Computed values

Q: What does r²SCAN+rVV10 give for ZrS2 (space group R-3m)?
A: The average volume per atom is 23 A^3/atom.

Task: estimate the HSE result for monoclinic Pt$_{2}$Ge$_{2}$TeS (space group #4) (under an applied pressure of 20 GPa).
Answer: average volume per atom 17 A^3/atom

Q: What does GGA-PBEsol give for TaGe (space group I41md)?
A: The average volume per atom is 17 A^3/atom.

Q: What does HSE give for hexagonal Fe$_{3}$GaSn$_{2}$ (space group #191)?
A: The average volume per atom is 18 A^3/atom.

Q: What does GFN1-xTB (tight binding) give for tetragonal Si$_{5}$CGe$_{4}$ (space group #119) (under an applied pressure of 12 GPa)?
A: The average volume per atom is 18 A^3/atom.

Q: What does GGA-PBEsol give for cubic BaSrNb$_{2}$O$_{6}$ (space group #225)?
A: The average volume per atom is 13 A^3/atom.

Q: What does MS2 give for CrN2 (space group P-6m2)?
A: The average volume per atom is 8 A^3/atom.

Q: What does r²SCAN give for rhombohedral NaLi$_{2}$Bi (space group #160)?
A: The average volume per atom is 26 A^3/atom.

Task: estimate the PET-MAD-S 1.6 (machine-learned potential) result for tetragonal AlZr$_{2}$Ti (space group #123).
Answer: average volume per atom 20 A^3/atom

Q: What does r²SCAN give for tetragonal TaVIr$_{6}$Al$_{4}$ (space group #139) (ε_[001] = +1.2%, uniaxial)?
A: The average volume per atom is 14 A^3/atom.

Q: What does GGA-PBEsol give for Ga2Al3PAs4 (space group R3m)?
A: The average volume per atom is 22 A^3/atom.

Q: What does LDA give for monoclinic SnFBr (space group #12) (under an applied pressure of 8 GPa)?
A: The average volume per atom is 18 A^3/atom.